Task: estimate the r²SCAN result for a Fe-for-Hf substitution in HfB2 (P6/mmm, No. 191) (remark: not checked against measurements; may not be converged with the cell's size).
Answer: solution energy of Fe relative to bulk Fe and bulk Hf 3.84 eV

Task: estimate the LAK with a full core hole on r2SCAN geometries result for an O atom (neighbours Ga at 1.86 Å (which has 4 O), In at 2.08 Å (5 O), In at 2.09 Å (6 O)) in amorphous multicomponent oxide with In, Ga and Zn cations in a mole ratio of 2:3:1 (defect-free, quenched sample 5, 1 eV broadening, energy scale calibrated to ZnO's measured peak) (remark: not checked against measurements; a learned potential made the glass).
Answer: oxygen K-edge photoabsorption cross section at peak 1 of 3 0.82 Mb, peak absorption cross section at the oxygen K edge (2nd peak out of 3) 0.85 Mb and O K-edge XANES peak cross-section (peak 3 of 3) 0.42 Mb

Q: What does HSE give for a Mn-for-Ga substitution paired with a Cd-for-Ga substitution in wurtzite GaN (P63mc, No. 186) (charge -1, spin 2, about Cs symmetry, nucleus: Ga with 4 N at 1.95 Å, 3.18 Å from the atom with the most spin, mean of 2 alike) (remark: the isotropic part lacks core polarization)?
A: The smallest-magnitude principal value of the ⁶⁹Ga hyperfine tensor is 9.06 MHz, the middle principal value of A(⁶⁹Ga) by magnitude is 9.38 MHz and the principal value of A(⁶⁹Ga) with the greatest magnitude is 11.3 MHz.

Task: estimate the r2SCAN+rVV10 result for fluorinated MgO(111), 13.1/nm² bridging F, 1.1/nm² adsorbed HF (0.92 nm² cell).
Answer: mean net atomic charge (Bader) of added H with 1 F neighbors 0.73 e and average H-F distance for added H with 1 bonded F neighbors 0.927 angstrom

Q: What does optB88-vdW on rev-vdW-DF2 geometries give for an ordered monolayer of the phosphonic acid C8H19O3P (R-PO(OH)2 → RPO3H* + ½ H2, R = octyl) on bare β-Mo2N(001) (3.69 molecules per nm², 2 per cell) (remark: not checked against measurements; r2SCAN+rVV10's magnetism here may be an artefact; noisy by about 0.05 eV)?
A: The work function of the bare surface is 4.15 eV.

Q: What does r²SCAN give for In-site-doped InP (F-43m) with 6.1×10²⁰ Pb atoms per cm³ (3.12% of that sublattice) (periodic array of neutral dopants, at the undoped r2SCAN+rVV10 lattice) (remark: not checked against measurements)?
A: The mean normal strain (εxx + εyy + εzz)/3 on freeing the cell is 0.246 %, the (Δa/a)/N_dopant is 4.01 Å^3 and the computed lattice-strain contribution to the doping-induced band gap change is -0.043 eV.

Q: What does RPBE//rev-vdW-DF2 give for CH3CH(CH3)OH(ads) → CH3CH(CH2)OH(ads) + H(ads) on Me-amd-precovered (2.5 nm⁻²) Ir(111) (1.61 nm² cell, Me-amd: N,N'-dimethylacetamidinate) (remark: any barrier to entering the layer is left out)?
A: The transition-state energy referenced to the vapour-phase reactant is 1.67 eV.

Task: estimate the RPBE ΔSCF on r2SCAN+rVV10 geometries result for a surface Pt atom (bonded to 9 Pt, and to C of the adsorbate; 1.0 Å below the adsorbate-free surface's top heavy atom; one of 2 alike) beside the adsorbed product of the step Pt(MeCp)Me3 → C9H15Pt* + H* (Pt(MeCp)Me3 dissociates at a C-H bond of the ring's methyl) on Pt(111) surface with a 1/4 ML (2×2) oxygen overlayer in fcc hollow sites (coverage 0.94 per nm²) (remark: its lab check passed, but had no case like this; the program warned about the relaxation's electronic state; the product may have lower forms).
Answer: BE(Pt 4f7/2) relative to the Fermi edge with single-line experimental calibration 71.16 eV and Pt 4f7/2 CLS relative to the substrate component 0.10 eV

Q: What does r2SCAN on r2SCAN+rVV10 geometries give for a surface Al atom (bonded to 3 N, and to B of the adsorbate; level with the adsorbate-free surface's top heavy atom) beside reacted B2H6 (rearranged) on bare (10-10) face of AlN (coverage 1.08 per nm²) (remark: other products may be lower)?
A: The Q_Bader of Al (ground state) is 2.40 e and the atoms-in-molecules (AIM) charge on Al with the core vacancy present and its charge counted is 2.60 e.

Task: estimate the B3LYP-D4/C-PCM result for the aqueous oxidation of the Ge-Ge bond of GeH-Ge at a corner of a ten-atom cage cut from germanium and capped with H, as on a (111) face (a cluster model of germanium) by HO2⁻ (3 further explicit waters, etchant at 1 mol/L, multistep oxidation) (remark: this method missed its lab check; ωB97M-V's barriers for Ge and SiGe are far above those from measured etch rates).
Answer: Gibbs free energy increase at 25 °C between the two points that define the ωB97M-V barrier 120.7 kJ/mol

Q: What does r2SCAN+rVV10 on rescaled rev-vdW-DF2 geometries give for O out-diffusion at the Ru/Si-terminated CsCl-type RuSi(110) surface (the most weakly bound atom of an adsorbed layer of 5.5 O atoms/nm² (4 per cell), with the others left on the surface, from its most stable site 2.15 to 4.3 Å deep to that on the surface) (remark: not checked against measurements; the layer reconstructs the surface, and other reconstructions may be lower; not the effective barrier, as the route passes a lower minimum that would trap the atom)?
A: The ETS − EIS without zero-point energy is 0.45 eV.

Task: estimate the LAK on r2SCAN geometries result for an O atom (bonded to 1 Ga and 3 Zn; 3.81 Å from the defect) at interstitial H (charge +1; as a hydroxyl; nearest metals Ga at 2.5 Å, Zn at 2.5 Å, Zn at 2.8 Å, Ga at 3.0 Å and Zn at 3.3 Å) in amorphous ternary oxide containing gallium and zinc in a mole ratio of 1 to 2 (remark: such values missed their lab check; a learned potential made the glass; includes a lasting rearrangement of the glass).
Answer: ¹⁷O quadrupole coupling constant (C_Q) 3.28 MHz

Q: What does PBEsol on HSE06 geometries give for a H interstitial paired with a Zn-for-Al substitution in α-Al2O3 (charge +1, spin 1/2, about C1 symmetry, nucleus: Al with 6 O at 1.82 to 1.98 Å, 1.89 Å from the atom with the most spin) (remark: the isotropic part lacks core polarization)?
A: The ²⁷Al isotropic hyperfine coupling constant is -16.7 MHz and the axial part b of the aluminum-27 hyperfine interaction (A∥ = A_iso + 2b) is 0.52 MHz.

Task: estimate the ωB97M-V/SMD//B3LYP-D4 with no outer waters result for [Cu(C6H18N4)]+ in water (roughly tetrahedral, singlet, ligand bound by 4 amine N; ligand, in any protonation state: triethylenetetramine).
Answer: minimum Wiberg bond index between Cu and the ligand's amino N 0.07 and maximum Wiberg bond index between Cu and ligand amine N 0.20

Task: estimate the r2SCAN+rVV10//rev-vdW-DF2 result for the reaction SiH2CH3* → CH3* + SiH2* on Si/Ti-terminated Ti5Si3(0001) (remark: not checked against measurements; run without spin, with rev-vdW-DF2's change with spin added; the program warned about an electronic state).
Answer: surface reaction energy ΔE, each adsorbate in its own cell -0.15 eV

Task: estimate the transition-state theory with Eckart tunneling on PW6B95-D3(BJ)//ωB97X-D3(BJ) result for the vapor-phase reaction CpNi(allyl) + BCl3 ⟶ CpNiCl + BCl2CH2CHCH2 (remark: not checked against measurements; spin-contaminated; needs a change of spin, so may be far slower).
Answer: log10 of the high-pressure-limit rate constant (cm³ molecule⁻¹ s⁻¹) for the singlet pathway at 100 °C -20.5, log10 of the high-pressure-limit rate constant (cm³ molecule⁻¹ s⁻¹) for the singlet pathway at 200 °C -19.3, log10 of the high-pressure-limit rate constant (cm³ molecule⁻¹ s⁻¹) for the singlet pathway at 300 °C -18.6 and log10 of the high-pressure-limit rate constant (cm³ molecule⁻¹ s⁻¹) for the singlet pathway at 400 °C -18.0

Q: What does CCSD(T)//ωB97X-D3(BJ) give for the gas-phase dissociation Ge(vinyl)3 → Ge(vinyl)2 + C2H3 (remark: not checked against measurements)?
A: The bond dissociation energy (BDE) at 0 K is 2.34 eV.

Task: estimate the r²SCAN result for rock-salt ZnO with 4.17% Y substitution and 2.08% compensating cation vacancies (both per cation site) (stress-free, one quasi-random Zn45Y2O48 cell) (remark: the same calculation in r2SCAN+rVV10 missed its lab check).
Answer: total energy difference with respect to the wurtzite phase 164.2 meV per formula unit

Q: What does HSE06-D3(BJ)//r2SCAN+rVV10 give for a neutral P atom on N's site in H-terminated GaN(0001) (H on three top atoms in four, 1.05 nm² cell) (remark: r2SCAN+rVV10 missed its lab check)?
A: The E_seg(6→2), negative = favourable is -1.16 eV.

Q: What does HSE06+D3(BJ) give for an O vacancy near the interface of amorphous Al2O3 on monolayer WSe2 (4.8 Å into the amorphous Al2O3 from interface 1, at a site bonded to 3 Al) (remark: one site in one model)?
A: The net spin magnetic moment in charge state +1 is 1 μB, the smallest Al-Al interatomic distance across the vacant site (charge state +1) is 3.06 angstrom and the highest Hirshfeld atomic spin density, on Al, q = +1 is 0.33 μB.

Q: What does r2SCAN+rVV10 give for a C atom (bonded to 3 H and N; one of 8 alike) of intact adsorbed Sn(NMe2)4 on bare TiN(100) (coverage 0.86 per nm²) (remark: at best metastable, as a reacted form is lower)?
A: The shortest C–H bond length is 1.10 angstrom, the longest C–H bond length is 1.11 angstrom, the bonded C–N distance is 1.44 angstrom and the Δz above the uppermost heavy atom of the adsorbate-free surface is 2.8 angstrom.

Task: estimate the r2SCAN ΔSCF on r2SCAN+rVV10 geometries result for a C atom (bonded to H, C and 2 Co) of intact adsorbed dicobalt hexacarbonyl tert-butylacetylene on hydroxyl-covered monoclinic HfO2(-111) with OH densities of 2.3 nm⁻² (terminal) and 2.3 nm⁻² (bridging) (coverage 0.76 per nm²) (remark: its lab check passed, but had no case like this; less sure, as electrons probably drifted into a level that the hole pulls down).
Answer: C 1s binding energy (referenced to the vacuum level of the adsorbate-free surface, calibrated to one measured line) 289.97 eV

Q: What does rev-vdW-DF2 give for Nb4 cluster on defective freestanding 1L-MoS2, with 1 of every 16 top-face S atoms missing (lowest form found, unreacted with the surface) (remark: the same calculation in r2SCAN+rVV10 missed its lab check; each separated part has a vacancy of its own; rests on an intact structure that is metastable against reacting with the surface; the flat form isn't level)?
A: The energy gain per atom on clustering of isolated adatoms (positive if clustering is favorable) is -0.42 eV, the adatom detachment energy (one atom, final state an isolated adatom) is -0.06 eV and the energy required to break up into separate 2- and 2-atom clusters on the surface is -0.48 eV.

Task: estimate the r²SCAN result for vacancy-assisted Be migration in IrO2 (P42/mnm, No. 136) (on Ir's site, paired with a vacancy of Ir) (remark: not checked against measurements; a structure wasn't relaxed in its final electronic state).
Answer: solute–vacancy binding energy (positive = attractive) 0.01 eV

Task: estimate the r²SCAN result for the Cu-C pair (Cu on Mo's site and interstitial C) in Mo (Im-3m) (108-site supercell, 1.89 Å apart, sharing 4 host neighbours, C beside 5 Mo).
Answer: nearest C–Mo separation 2.02 angstrom

Task: estimate the harmonic transition-state theory on RPBE//rev-vdW-DF2 result for CH3Br* → CH3* + Br* on the Mo/Si-terminated (110) surface of tetragonal MoSi2.
Answer: log10 kf(200 °C) in s⁻¹ 3.5, log10 kf(300 °C) in s⁻¹ 5.1, log10 kf(400 °C) in s⁻¹ 6.3, log10(k_rev/s⁻¹) at 300 °C, per site at unit coverages -2.8 and log10 of the fraction of gas-phase collisions with the surface that lead to reaction at 300 °C -8.8

Task: estimate the spin-polarized r2SCAN+rVV10 on geometries relaxed without spin result for a shorted capacitor of polar (Pca21) Hf0.5Zr0.5O2 (001) on Ti-ended TiN(111) and under Nb-ended NbN(111) (8 cation planes thick, ordered alloy, rock-salt TiN and rock-salt NbN strained to fit the film, abrupt single-domain model, polarization counted from cubic fluorite, polarized toward the top interface) (remark: the same calculation in HSE06 missed its lab check; an electrode reconstructed; electrons in the film probably pin an interface's barrier).
Answer: electron Schottky barrier height with polarization pointing away from the interface 0.82 eV, φBn at the interface where P points from the film into the electrode 0.33 eV, hole SBH at the interface on the tail side of the polarization vector 3.77 eV and hole injection barrier at the electrode to which the polarization points 4.26 eV

Q: What does RPBE give for S in hcp Ru at the symmetric tilt grain boundary with boundary plane (10-13) and rotation axis [1-210] (one solute atom per 0.67 nm²) (remark: the same calculation in r2SCAN missed its lab check)?
A: The segregation energy at the preferred site with respect to the substitutional position in bulk Ru (negative = exothermic) is -1.25 eV.

Task: estimate the RPBE result for Sb5 cluster adsorbed on clean RuO2(110) (unreacted with the surface) (remark: the same calculation in r2SCAN+rVV10 missed its lab check; the slab's magnetism may be an artefact).
Answer: flat-lying to heaped or upright conversion energy 0.56 eV

Q: What does r2SCAN+rVV10//rev-vdW-DF2 give for the elementary step Si3H8* → SiH3SiH2SiH2* + H* on CoSi2(111) (Si termination) with N,N'-diisopropylacetamidinate pre-adsorbed at 1.3 per nm² (1.49 nm² cell, iPr-amd: N,N'-diisopropylacetamidinate) (remark: the same calculation in rev-vdW-DF2 missed its lab check on clean surfaces' barriers; the clean surface's cell may differ in width; the clean surface's value is doubtful)?
A: The transition-state destabilisation relative to the clean surface, both energies referenced to the gas (positive = less stable) is 0.26 eV.

Task: estimate the HSE06 on r2SCAN geometries result for a Ga atom (bonded to 6 O at 1.93 to 2.12 Å) in amorphous ternary oxide containing indium and gallium in a mole ratio of 1 to 2 (defect-free, quenched sample 3) (remark: such values missed their lab check; a learned potential made the glass).
Answer: quadrupole interaction constant C_Q of the ⁷¹Ga nucleus -13.4 MHz

Q: What does r²SCAN give for a Ge-for-Si substitution in Si2N2O (Cmc21, No. 36) (net spin 0 μB at charge 0 and 1 μB at charge -1) (remark: one charge is never the lowest (negative U); such energies were too low in their lab check)?
A: The vertical photoionization energy for electron emission from charge state -1 is 2.63 eV and the vertical emission energy for recombination of a valence band hole with the defect in charge state -1 is 3.00 eV.